Simulation summary

* gallium monoarsenide, As<sub>Ga</sub>-B<sub>Ga</sub> pair, charge 0, atom: B with 4 As at 2.10 to 2.18 Å, part of the defect: HSE06 ΔSCF on r2SCAN geometries (remark: such values missed their lab check, which had only other elements; one k-point can split like atoms by about 0.3 eV) core-level B 1s binding-energy shift (relative to B on Ga's site at charge 0) -0.28 eV
* c-boron nitride, Be<sub>B</sub>-V<sub>N</sub> pair, charge +2, atom: B with 3 N at 1.46 to 1.47 Å, 1.9 Å from the defect: HSE06 ΔSCF on r2SCAN geometries (remark: such values missed their lab check, which had only other elements) core-level B 1s binding-energy shift (relative to the perfect crystal) 2.05 eV
* SiO<sub>2</sub>(101) (α-cristobalite, OSiMe3: 2.4 nm⁻², OH: 2.4 nm⁻²), B atom (in BH3; bonded to 3 H, and to C and Si of the surface) of reacted BH3 (turned into CH6B (with CH3 from the slab, on Si)), coverage 0.61 per nm²: HSE06 ΔSCF on r2SCAN+rVV10 geometries (remark: not checked against measurements; one of several forms of this termination; other products may be lower) core-level B 1s binding-energy shift (relative to B bonded to 3 H in gaseous BH3) -3.75 eV
* F-terminated m-HfO<sub>2</sub>(-111) (18.3 F nm⁻²), B atom (bonded to 3 F, and to F of the surface) of intact adsorbed BF3, coverage 0.76 per nm²: HSE06 ΔSCF on r2SCAN+rVV10 geometries (remark: not checked against measurements; the surface is metastable, as it has a lower form; a bond of the surface opens) core-level B 1s binding-energy shift (relative to B bonded to 3 F in gaseous BF3) -1.32 eV
* bare Al(111), B atom (in BCl2; bonded to 2 Cl, and to 2 Al of the surface) of the adsorbed product of the step BCl3 → BCl2* + Cl*, coverage 0.91 per nm²: RPBE ΔSCF on r2SCAN+rVV10 geometries (remark: not checked against measurements; the product may have lower forms) core-level B 1s binding-energy shift (relative to B bonded to 3 Cl in gaseous BCl3, after adding the adsorbate-free surface's work function) -6.13 eV
* bare GaN(10-10) surface, B atom (bonded to 3 F, and to N of the surface) of intact adsorbed BF3, coverage 1.01 per nm²: HSE06 ΔSCF on r2SCAN+rVV10 geometries (remark: not checked against measurements; partly dissociated, with a bond stretched by over 18%) core-level B 1s binding-energy shift (relative to B bonded to 3 F in gaseous BF3) -4.69 eV
* bare hexagonal La<sub>2</sub>O<sub>3</sub>(0001) surface, B atom (in B2H6; bonded to 3 H, and to O of the surface) of reacted B2H6 (rearranged), coverage 0.83 per nm²: PBEsol ΔSCF on r2SCAN+rVV10 geometries (remark: not checked against measurements; other products may be lower; a little less sure, as it converged slowly) core-level B 1s binding-energy shift (relative to B bonded to 4 H and B in gaseous B2H6) -2.34 eV